First-principles data

Q: What does HSE06 give for an interstitial hafnium atom in Si (charge +2, spin 1, about C3v symmetry, nucleus: Si with 4 Si at 2.33 to 2.36 Å, 4.85 Å from the atom with the most spin, mean of 3 alike) (remark: the ground state is unsure; the isotropic part lacks core polarization)?
A: The ²⁹Si A-tensor principal component of least magnitude is -10.1 MHz, the ²⁹Si A-tensor principal component of second-largest magnitude is -10.3 MHz and the ²⁹Si A-tensor eigenvalue of greatest magnitude is -11.9 MHz.

Task: estimate the HSE06 result for Ga(i) diffusion in zircon-type HfSiO4 (path: the lowest for long-range travel along one line, charge +3) (remark: not checked against measurements).
Answer: diffusion energy barrier 0.30 eV, pressure derivative of the migration barrier, dE_m/dP 1.7 Å³, biaxial strain sensitivity of the activation energy for migration, (001) plane, tension positive -60 meV/% and slope of the hopping barrier versus tensile strain for uniaxial loading along [100] -29 meV/%